Computed values

| compound | space group | theory | DOS within ~0.4 eV of EF [states/eV per atom] | ω_max(Γ) of the simulation cell [cm^-1] |
|---|---|---|---|---|
| monoclinic Y4Cu3AgSn2 | Cm, No. 8 | PBEsol | 0.667 | 201.6 |